DFT results

| Crystal | Symmetry | Method | Result |
|---|---|---|---|
| intermetallic YTiRh2 | P4/mmm | DFT-r2SCAN | resistivity times mean free path along worst axis 14.5 ×10⁻¹⁶ Ω m² |
| Ba5Pb3 | I4/mcm | DFT-r2SCAN | resistivity times mean free path along worst axis 302 ×10⁻¹⁶ Ω m² |
| Ba2Co5P4 (barium cobalt phosphide) | C2/m | DFT-r2SCAN | resistivity times mean free path along worst axis 74.2 ×10⁻¹⁶ Ω m² |
| intermetallic La5Cu6 | Cmmm | DFT-r2SCAN | resistivity times mean free path along worst axis 30.4 ×10⁻¹⁶ Ω m²; spin polarisation of current -12 % |
| La5CS4 | I4/m | DFT-r2SCAN | resistivity times mean free path along worst axis 19.0 ×10⁻¹⁶ Ω m² |
| intermetallic La2Pd4AuGa3 | P-4m2 | DFT-r2SCAN | resistivity times mean free path along worst axis 27.8 ×10⁻¹⁶ Ω m² |
| intermetallic MnRhPt2 | P4/mmm | DFT-r2SCAN | resistivity times mean free path along worst axis 11.2 ×10⁻¹⁶ Ω m² |
| intermetallic Ca4CuIn3 | P4/mmm | DFT-r2SCAN | resistivity times mean free path along worst axis 19.7 ×10⁻¹⁶ Ω m² |